Computed values

| compound | space group | theory | remark | result | observed |
|---|---|---|---|---|---|
| CuAlSnSe4 | I-4 | HSE06 | - | computed least direct gap 1.59 eV; computed band gap with spin-orbit coupling 1.51 eV; computed least direct gap with spin-orbit coupling 1.51 eV | CuAlSnSe4 (tetragonal): band gap 1.9 eV |
| K2MgSnTe4 | I-42m | HSE06 | - | computed least direct gap 1.78 eV; computed band gap with spin-orbit coupling 1.47 eV; computed least direct gap with spin-orbit coupling 1.77 eV | - |
| Ba2SbO2SBr | P21/m | r2SCAN+rVV10 | - | computed least direct gap 3.29 eV; computed band gap with spin-orbit coupling 2.99 eV | - |
| Ca2SnTe3 | Immm | HSE06 | - | computed least direct gap 1.62 eV; computed band gap with spin-orbit coupling 1.49 eV; computed least direct gap with spin-orbit coupling 1.57 eV | - |
| ordered Ba0.5Ca0.5AgSb | P-3m1 | HSE06 | - | computed least direct gap 1.00 eV; computed band gap with spin-orbit coupling 0.12 eV; computed least direct gap with spin-orbit coupling 0.80 eV | - |
| DyAl3C3 | P63/mmc | HSE06 | 4f levels left out | computed least direct gap 1.54 eV | - |
| BeSnAsP | I212121 | GW (G₀W₀@r2SCAN) | - | computed least direct gap 1.73 eV; quasiparticle weight at valence top 0.78; quasiparticle weight at conduction bottom 0.79; computed band gap with spin-orbit coupling 1.52 eV; computed least direct gap with spin-orbit coupling 1.67 eV | - |
| Tl2HoInI6 | R3 | HSE06 | 4f levels left out | computed least direct gap 3.25 eV; computed band gap with spin-orbit coupling 3.00 eV; computed least direct gap with spin-orbit coupling 3.06 eV | - |
| CsTlCeBr6 | P-31c | HSE06 | - | computed least direct gap 2.23 eV; computed band gap with spin-orbit coupling 2.02 eV; computed least direct gap with spin-orbit coupling 2.02 eV | - |
| KInNbCl6 | P-31c | HSE06 | - | computed least direct gap 1.30 eV | - |
| YCrS3 | Pnma | HSE06 | - | computed least direct gap 1.34 eV | - |
| type-IV clathrate silicon | - | HSE06 | - | computed least direct gap 1.76 eV; computed band gap with spin-orbit coupling 1.68 eV | Si (Fd-3m): band gap 1.17 eV (indirect); Si (diamond, Fd-3m): smallest direct gap 3.4 eV (approximate) |
| GaNb3O9 | Pmc21 | GW (G₀W₀@r2SCAN) | - | computed least direct gap 4.29 eV; quasiparticle weight at valence top 0.74; quasiparticle weight at conduction bottom 0.79; computed band gap with spin-orbit coupling 4.26 eV; computed least direct gap with spin-orbit coupling 4.29 eV | - |
| LiTlP2O7 | P21 | HSE06 | - | computed least direct gap 4.56 eV; computed band gap with spin-orbit coupling 4.26 eV; computed least direct gap with spin-orbit coupling 4.56 eV | - |
| TlMnPuCl6 | P-31c | HSE06 | - | computed least direct gap 3.57 eV | - |
| C4H10N8O8 | P21/c | r2SCAN+rVV10 | - | computed least direct gap 3.65 eV | - |
| Na8TiP4 | Fd-3m | HSE06 | - | computed least direct gap 2.15 eV; computed band gap with spin-orbit coupling 2.07 eV | - |
| orthorhombic Ca2Si | Pnma | GW (G₀W₀@r2SCAN) | - | computed least direct gap 0.90 eV; quasiparticle weight at valence top 0.72; quasiparticle weight at conduction bottom 0.74 | band gap 0.9 eV (298 K) |
| Cs2Rb2OI2 | I4/mmm | r2SCAN+rVV10 | - | computed least direct gap 1.55 eV; computed band gap with spin-orbit coupling 1.55 eV | - |
| calcium tungstate (CaWO4) | Cmc21 | r2SCAN | - | computed least direct gap 3.03 eV; computed band gap with spin-orbit coupling 2.67 eV | - |
| β-dicalcium silicate | P21/c | HSE06 | - | computed least direct gap 6.65 eV; computed band gap with spin-orbit coupling 6.65 eV | - |
| C14H10CdN12S2 | C2/c | HSE06 | - | computed least direct gap 3.74 eV; computed band gap with spin-orbit coupling 3.70 eV | - |
| Hg3(BO3)2 | R-3c | r2SCAN+rVV10 | - | computed least direct gap 2.99 eV; computed band gap with spin-orbit coupling 2.95 eV | - |
| LiCoPdO4 | Imma | HSE06 | - | computed least direct gap 2.79 eV; computed band gap with spin-orbit coupling 2.80 eV | - |